First-principles data

Crystal & Symmetry & System & Theory & Remark & Base-10 logarithm of the solid solubility of argon at 100 °C in atoms per matrix atom & Base-10 logarithm of the solid solubility of argon at 400 °C in atoms per matrix atom & Base-10 logarithm of the solid solubility of argon at 800 °C in atoms per matrix atom \\
\hline
platinum (Pt) & Fm-3m & Ar in an interstitial position, Ar displaces one Pt atom and takes its lattice site, in equilibrium with Ar at 1 bar, neglecting compound formation & RPBE on rescaled r2SCAN geometries & not checked against measurements; run without spin, though r2SCAN would give the crystal moments; the small cell strains the interstitial, raising its energy & -144.9 & -83.0 & -54.2 \\